{"formula": "MnPt3Ga2", "sg": "P-3m1", "xc": "r2SCAN+rVV10", "remark": "not the ground state", "magnetization M [μB/atom]": 0.71}
{"formula": "CoPtF6", "sg": "R-3", "case": "at 3 GPa", "xc": "HSE06", "magnetization M [μB/atom]": 0.38}
{"formula": "Sc₂CrN₃", "sg": "C2/m, #12", "xc": "optPBE-vdW", "magnetization M [μB/atom]": 0.00}
{"formula": "NiAgTe", "sg": "F4̄3m, #216", "case": "cell parameters taken from NiCuTe", "xc": "r²SCAN", "magnetization M [μB/atom]": 0.00}
{"formula": "Mn₂FeCoHfZrSi₄", "sg": "P2, #3", "xc": "HSE06", "magnetization M [μB/atom]": 1.11}
{"formula": "VFeRhPt", "sg": "Pmmm, #47", "xc": "r2SCAN+rVV10", "remark": "doubtful", "magnetization M [μB/atom]": 0.42}
{"formula": "TiV₂Sn", "sg": "Ama2, #40", "case": "cell parameters taken from TiNb₂Sn", "xc": "PBEsol", "magnetization M [μB/atom]": 0.32}
{"formula": "gadolinium orthogallate", "sg": "R3̄c, #167", "xc": "r2SCANh", "magnetization M [μB/atom]": 1.40}
{"formula": "MoIrNiZn", "sg": "I4̄m2, #119", "case": "cell parameters taken from TaIrNiZn", "xc": "r²SCAN", "magnetization M [μB/atom]": 0.24}
{"formula": "wolframite-type NiMoO4", "sg": "P2/c", "case": "-2.4% uniaxial strain along [100]", "xc": "PBEsol", "remark": "not the ground state", "magnetization M [μB/atom]": 0.33}
{"formula": "Hf2ZrVN4", "sg": "P4mm", "case": "on the lattice of Hf2ZrTiN4", "xc": "HISS", "magnetization M [μB/atom]": 0.31}
{"formula": "MnFe₂Co", "sg": "R3̄m, #166", "xc": "PBEsol", "remark": "doubtful", "magnetization M [μB/atom]": 0.76}
{"formula": "manganese(II) selenide", "sg": "R3̄m, #166", "xc": "N12", "magnetization M [μB/atom]": 0.00}
{"formula": "manganese metasilicate", "sg": "R3̄, #148", "case": "+1.6% (0001) biaxial strain", "xc": "HSE06", "magnetization M [μB/atom]": 0.00}
{"formula": "VMn₃In₂C₂", "sg": "P3m1, #156", "xc": "LDA", "magnetization M [μB/atom]": 0.80}
{"formula": "Ta₄TiCN₄", "sg": "P3m1, #156", "xc": "LDA (VWN)", "magnetization M [μB/atom]": 0.00}
{"formula": "V₂MnRu₃", "sg": "P4/mmm, #123", "xc": "HSE06", "remark": "not the ground state", "magnetization M [μB/atom]": 0.84}
{"formula": "nickel gallium sulfide", "sg": "C2/m, #12", "xc": "PBE0", "magnetization M [μB/atom]": 0.00}
{"formula": "SnFe₂I₆", "sg": "C2/m, #12", "xc": "r²SCAN", "magnetization M [μB/atom]": 0.89}
{"formula": "Cu3Au-type Ni₃In", "case": "-2.4% axial strain in the [001] direction", "xc": "PBEsol", "magnetization M [μB/atom]": 0.17}
{"formula": "WMoNiAl", "sg": "F4̄3m, #216", "case": "cell parameters taken from TaMoNiAl", "xc": "SOGGA11", "magnetization M [μB/atom]": 0.00}
{"formula": "VTe2", "sg": "R3m", "xc": "r²SCAN", "magnetization M [μB/atom]": 0.33}
{"formula": "GdScO₂", "sg": "R3̄m, #166", "case": "at a pressure of 12 GPa", "xc": "PBEsol+U", "magnetization M [μB/atom]": 1.75}
{"formula": "Heusler MnFe₂Si", "case": "+1.5% axial strain in the [001] direction", "experiment": "unstrained MnFe2Si (L21, Fm-3m): saturation moment per atom = 0.44 μB (spontaneous magnetisation at 4.2 or 5 K)", "xc": "r²SCAN", "magnetization M [μB/atom]": 0.75}